Simulation summary

crystal, symmetry, case, theory, remark, principal ⁹¹Zr hyperfine value (smallest in size) [MHz], principal ⁹¹Zr hyperfine value (middle in size) [MHz], principal ⁹¹Zr hyperfine value (largest in size) [MHz]
monoclinic ZrO2, P21/c, "F on O's site next to N on O's site, charge +1, spin 1/2, on the O site with 3 Zr at a mean 2.09 Å and the O site with 3 Zr at a mean 2.09 Å, about C1 symmetry, nucleus: Zr with 5 O at 2.05 to 2.22 Å, 1 N at 2.13 Å and 1 F at 2.35 Å, 2.13 Å from the atom with the most spin", HSE06, this charge is never the stable one; the isotropic part is numerically unsure by about 3 MHz; the isotropic part lacks core polarization, 13.1, 15.0, 16.1
HfZrO4, Pc, "F on O's site next to Y on Zr's site, polar orthorhombic phase, Hf and Zr in alternate (001) planes, charge -1, spin 1/2, on the O site with 1 Hf and 2 Zr at a mean 2.11 Å, about C1 symmetry, nucleus: Zr with 7 O at 2.07 to 2.22 Å, 3.33 Å from the atom with the most spin", HSE06, "hardly checked against measurements for such a metal; this charge is never the stable one; much of the isotropic part may be the PAW potential's error; the isotropic part is numerically unsure by about 3 MHz; the orbital term is left out, and may be large; the isotropic part lacks core polarization", 12.6, 19.6, 23.4